Calculated properties

r²SCAN gives Ba3Au2Ga4 in C2/m, #12 a unscreened plasma energy of free electrons of 3.28 eV, a least unscreened plasma energy over polarisations of 1.51 eV, a lowest plasmon of 9.64 eV, a plasmonic quality −ε1/ε2 at 633 nm of 0.55, a sunlight absorbed by an opaque piece of 45 % and a daylight through a 10 nm film of 44 %.